Simulation summary

CoSi (P2<sub>1</sub>3), free-standing 1.75 nm thick (100) film, 32 at. layers, each face Co/Si-term. and cut 0.87 Å above next Co/Si layer, ordered H(ads) on top face, 5.2 at./nm², T = 300 K, I ∥ lower-conductance in-plane <100>
functional: DFT (r2SCAN)
remark: not checked against measurements; magnetic here, unlike the bulk, perhaps spuriously; functionals differ widely on its moments
ballistic conductance normalised to width: 2.93 G₀/nm
area-normalized ballistic conductance: 0.130 ×10¹⁵ S/m²
ratio of ballistic conductance per cross-sectional area to that of the bulk: 1.97
ratio of electrical conductivity to that of the bulk for a common constant relaxation time: 2.24
majority-spin fraction of the ballistic conductance: 57 %
G<sub>bal</sub>/G<sub>bal</sub>,clean along the same crystal direction: 0.902

Re (P63/mmc), free-standing 1.12 nm thick (0001) film, 5 atomic layers, 300 K, current along [11-20]
functional: PBEsol on rescaled r2SCAN geometries
remark: not checked against measurements
ballistic Landauer conductance per unit width at μ − E<sub>F</sub> = -0.2 eV: 17.9 G₀/nm
ballistic Landauer conductance per unit width at μ − E<sub>F</sub> = -0.1 eV: 18.2 G₀/nm
ballistic Landauer conductance per unit width at μ − E<sub>F</sub> = +0.1 eV: 19.0 G₀/nm
ballistic Landauer conductance per unit width at μ − E<sub>F</sub> = +0.2 eV: 19.1 G₀/nm